[PBEsol ΔSCF on r2SCAN+rVV10 geometries] clean Rh(111), surface Rh atom (bonded to H and 9 Rh; level with the adsorbate-free surface's top heavy atom; one of 2 alike) beside reacted HCOOH (split into CHO2 (on Rh) and H (on Rh)), coverage 1.01 × 10¹⁴ cm⁻² (remark: other products may be lower): Rh 3d5/2 BE (vs. EF, one-point calibration to experiment) = 306.72 eV, EB(Rh 3d5/2) − EB(substrate Rh 3d5/2) = -0.49 eV